| crystal | symmetry | case | method | remark | ρ(300 K) [μΩ·cm] |
|---|---|---|---|---|---|
| hexagonal AlC<sub>2</sub>Mo<sub>2</sub>V | P6<sub>3</sub>/mmc | on the lattice of TiMo2AlC2 | GGA-PBEsol | - | 31.2 |
| tetragonal NbPt<sub>2</sub>Zn<sub>3</sub> | P4/mmm | on the lattice of NbNi2Zn3 | r²SCAN | - | 8.0 |
| tetragonal LaMg<sub>4</sub>Si<sub>3</sub> | P4/mmm | - | r²SCAN | - | 29.9 |
| cubic AlNY<sub>3</sub> | Pm-3m | +0.8% biaxial strain in the (111) plane | r²SCAN | - | 26.2 |
| hexagonal BSi<sub>2</sub>Ti<sub>6</sub> | P-62m | - | GGA-PBEsol | - | 28.8 |
| orthorhombic B<sub>2</sub>TaTi | Amm2 | - | GGA-PBEsol | - | 11.7 |
| tetragonal RuSi<sub>2</sub>V<sub>5</sub> | P-4m2 | on the lattice of V5RuGe2 | r²SCAN | - | 59.5 |
| LaZnGa3 | I4mm | - | r²SCAN | - | 23.2 |
| K2HfTaO6 | Fm-3m | - | r²SCAN | doubtful | 37.6 |
| tetragonal Cu<sub>2</sub>In<sub>2</sub>IrPdZr<sub>2</sub> | P-4m2 | - | r²SCAN | - | 63.6 |
| CaMgLi | I4mm | - | r²SCAN | - | 14.3 |
| cubic AlPtSi | F-43m | on the lattice of PtGaSi | r²SCAN | - | 10.4 |